{"formula": "rhombohedral ordered Ga0.8Al0.2P0.6Sb0.4", "sg": "R3m", "xc": "MS1", "cell volume per atom [Å³ per atom]": 23.8}
{"formula": "orthorhombic Sr2OIBr", "sg": "Ima2", "case": "under biaxial strain of -0.75% in the (100) plane", "xc": "r²SCAN+SOC", "cell volume per atom [Å³ per atom]": 29.9}
{"formula": "CdZnSe2", "sg": "P63mc", "xc": "PET-OMAD-S (machine-learned potential)", "formation enthalpy [eV/atom]": -0.59}
{"formula": "Cd2Zn3S3Se2", "sg": "R3m", "xc": "r²SCAN+rVV10+SOC", "cell volume per atom [Å³ per atom]": 22.7}
{"formula": "tetragonal LaTaGe", "sg": "P4/nmm", "case": "fixed LaZrGe cell", "xc": "DFT-r2SCAN", "phonon-limited in-plane resistivity ρ_ab at 300 K [μΩ cm]": 55.78, "phonon-limited resistivity along the c axis at 300 K [μΩ cm]": 120.3, "λ": 0.308, "electronic mean free path ℓ at 300 K [nm]": 4.779}
{"formula": "tetragonal TiAlC2", "sg": "P4/mmm", "case": "fixed HfAlC2 cell", "xc": "BEEF-vdW", "min. optical phonon freq. at Γ (imag. as negative) [1/cm]": 129.8}
{"formula": "monoclinic PbHg2S3", "sg": "Cc", "xc": "DFT-r2SCAN", "crystallographic density D_x [g/cc]": 7.091, "average nearest-neighbor distance [Å]": 2.591, "lattice parameter a [Å]": 6.878, "unit-cell edge length b [Å]": 14.55, "c [Å]": 6.855, "cell angle beta (conventional cell) [deg]": 105.9}
{"formula": "hexagonal Y2PtPdP2", "sg": "P-6m2", "xc": "mBEEF", "formation enthalpy [eV/atom]": -1.42}
{"formula": "monoclinic ordered Ra2SrSe2.5S0.5", "sg": "C2/m", "xc": "DFT-HSE06", "calculated E_gap [eV]": 3.03}
{"formula": "orthorhombic ZrVCo", "sg": "Imma", "xc": "MACE-MPA-0 (machine-learned potential)", "bulk modulus [GPa]": 154}
{"formula": "CsBaAs", "sg": "P4/nmm", "xc": "DFT-PBEsol", "min. optical phonon freq. at Γ (imag. as negative) [1/cm]": 35.22}
{"formula": "L12 Ag3Mg", "sg": "Pm-3m", "xc": "vdW-DF3-opt1", "min. optical phonon freq. at Γ (imag. as negative) [1/cm]": 102.9}